Computed values

* zirconium tantalum nickel silicide (ZrTaNi4Si4) in #65: LAK DOS near EF (about ±0.4 eV) 0.543 states/eV per atom
* Sn4Si4C3Ge5 in #1, substitutional bismuth impurity at the germanium site (site 1 of 5), 1 out of 10: r²SCAN DOS near EF (about ±0.4 eV) 0.138 states/eV per atom
* lanthanum germanide (LaGe5) in #71, substitutional tin impurity at the germanium site (10-fold site), 1 out of 20: PBEsol+D3(BJ) DOS near EF (about ±0.4 eV) 0.422 states/eV per atom
* intermetallic Ca2PtAl3 in #194: HSE DOS near EF (about ±0.4 eV) 0.274 states/eV per atom
* W4Mn5Cr3Ge2Si2 in #42: r²SCAN DOS near EF (about ±0.4 eV) 0.813 states/eV per atom
* LaNiO3 in R-3c: AM05 DOS near EF (about ±0.4 eV) 0.531 states/eV per atom, highest spin magnetic moment among all atomic sites 0.001 Bohr magnetons
* zirconium niobium carbide (Zr5NbC5) in #12, substitutional hafnium impurity at the zirconium site (site 1 of 3), 1 out of 15: HSE DOS near EF (about ±0.4 eV) 0.256 states/eV per atom
* A15 Nb3Si in #223, substitutional chromium impurity at the silicon site, 1 out of 8: r²SCAN DOS near EF (about ±0.4 eV) 0.918 states/eV per atom
* TcSi in P213, neutral Si vacancy, 32-atom cell: GGA-PBEsol DOS near EF (about ±0.4 eV) 0.739 states/eV per atom
* NbVFe2 in P4/mmm, W substituting for V, 1 in 8: r²SCAN (remark: doubtful) DOS near EF (about ±0.4 eV) 0.827 states/eV per atom, electron spin polarization in an energy window around EF 21.49 %, total magnetic moment per cell 19.55 Bohr magnetons, highest spin magnetic moment among all atomic sites 2.295 Bohr magnetons
* 1T-titanium diselenide, substitutional cobalt impurity at the titanium site, 1 out of 9: r²SCAN DOS near EF (about ±0.4 eV) 0.239 states/eV per atom
* strontium ruthenium cobalt arsenide (SrRuCoAs2) in #119, substitutional potassium impurity at the strontium site, 1 out of 5: GGA-PBEsol DOS near EF (about ±0.4 eV) 0.430 states/eV per atom
* scandium titanium indium carbide (ScTi2InC) in #123, neutral vacant indium site, simulation box of 30 atoms: HSE DOS near EF (about ±0.4 eV) 0.581 states/eV per atom
* intermetallic InCu5Ga2 in #139: r²SCAN DOS near EF (about ±0.4 eV) 0.218 states/eV per atom
* MgScNi4 in F-43m, neutral Ni vacancy, 24-atom cell: LAK DOS near EF (about ±0.4 eV) 0.827 states/eV per atom
* intermetallic TiFeCo4 in #216: GAM (remark: doubtful) DOS near EF (about ±0.4 eV) 1.149 states/eV per atom, electron spin polarization in an energy window around EF -63.03 %, highest spin magnetic moment among all atomic sites 2.924 Bohr magnetons